gas-phase abstraction MoH2(EtCp)2 + CH3 → MoH2(cyclo[C(CH2CH2)CHCHCHCH])(EtCp) + CH4 by ωB97X-D3(BJ) -> Hirshfeld atomic charge of molybdenum in product 1 0.35 e, length of the new carbon–hydrogen bond in the second reaction product 1.10 Å, Mayer bond order of the second product's new carbon–hydrogen bond 1.00, Hirshfeld partial charge q(C) in the second product -0.17 e